Simulation summary

V2CdBr6, two-dimensional crystal | HSE06+SOC | E_vac − E_CBM 3.0 eV
PbMnBr4 (space group P2/m), two-dimensional crystal, 3-layer | HSE06+D3 | E_vac − E_CBM 3.4 eV